When Zr randomly substituted for Si in NiSi (nickel silicide) (No. 62) (12.0 defects per 100 lattice sites, i.e. 24% of the Si sublattice) is calculated with PBEsol (remark: the lattice partly rebuilt itself on relaxing; a cell changed shape, which a film might not allow; not fully relaxed), the atomic RMSD from ideal lattice sites is 0.81 Å and the maximum principal strain relative to the perfect crystal at equal volume, in any cell, ±2 percentage points is 9.5 %.
When Sn randomly substituted for Si in TiSi₂ (titanium silicide) (No. 70) (2.9 defects per 100 lattice sites, i.e. 4% of the Si sublattice) is calculated with PBEsol, the atomic RMSD from ideal lattice sites is 0.06 Å and the maximum principal strain relative to the perfect crystal at equal volume, in any cell, ±2 percentage points is 0.2 %.
When Sb randomly substituted for Si in CoSi₂ (cobalt silicide) (No. 225) (2.9 defects per 100 lattice sites, i.e. 4% of the Si sublattice) is calculated with PBEsol, the atomic RMSD from ideal lattice sites is 0.06 Å and the maximum principal strain relative to the perfect crystal at equal volume, in any cell, ±2 percentage points is 0.4 %.
We ran PBEsol on Ti randomly substituted for Al in CuAl₂ intermetallic (No. 140) (11.9 defects per 100 lattice sites, i.e. 18% of the Al sublattice) and found that its atomic RMSD from ideal lattice sites is 0.15 Å and its maximum principal strain relative to the perfect crystal at equal volume, in any cell, ±2 percentage points is 1.2 %.
We ran PBEsol on Ge randomly substituted for Mo in Mo (No. 229) (concentration of 3.0 per 100 host sites) and found that its atomic RMSD from ideal lattice sites is 0.02 Å and its maximum principal strain relative to the perfect crystal at equal volume, in any cell, ±2 percentage points is 0.1 %.